r2SCAN+rVV10 with HSE06 band edges run on Ba1 Te3 (space group P-42_1m, #113), tellurium-site iodine (ITe), on the 4e position, fractional coordinates 0.2, 0.7, 0.5 (remark: further charges may be stable) finished: zero phonon line (hole capture at charge 0) = 1.04 eV, relaxation energy (hole capture at charge 0) = 0.40 eV, mean phonon energy (hole capture at charge 0) = 8 meV, lower bound on the Huang Rhys factor (hole capture at charge 0) = 48.4, classical barrier to nonradiative capture (hole capture at charge 0) = 0.26 eV, emission peak if radiative (hole capture at charge 0) = 0.64 eV
r2SCAN with HSE06 band edges run on Ca1 O6 V2 (space group C2/m, #12), hydrogen in an interstitial position (H_i) finished: zero phonon line (hole capture at charge 0) = 2.97 eV, relaxation energy (hole capture at charge 0) = 0.88 eV, mean phonon energy (hole capture at charge 0) = 93 meV, lower bound on the Huang Rhys factor (hole capture at charge 0) = 9.5, classical barrier to nonradiative capture (hole capture at charge 0) = 1.23 eV, emission peak if radiative (hole capture at charge 0) = 2.09 eV
r2SCAN with HSE06 band edges run on F6 Li1 Sb1 (space group R-3, #148), lithium self-interstitial (Li_i) (remark: further charges may be stable) finished: zero phonon line (hole capture at charge 0) = 6.48 eV, relaxation energy (hole capture at charge 0) = 2.01 eV, mean phonon energy (hole capture at charge 0) = 62 meV, lower bound on the Huang Rhys factor (hole capture at charge 0) = 32.4, classical barrier to nonradiative capture (hole capture at charge 0) = 2.47 eV, emission peak if radiative (hole capture at charge 0) = 4.46 eV
r2SCAN with HSE06 band edges run on Ba1 O6 Sb2 (space group P-31m, #162), oxygen self-interstitial (O_i) finished: zero phonon line (electron capture at charge +1) = 3.14 eV, relaxation energy (electron capture at charge +1) = 1.46 eV, mean phonon energy (electron capture at charge +1) = 78 meV, classical barrier to nonradiative capture (electron capture at charge +1) = 0.49 eV, emission peak if radiative (electron capture at charge +1) = 1.68 eV, emission width at 300 K (electron capture at charge +1) = 0.83 eV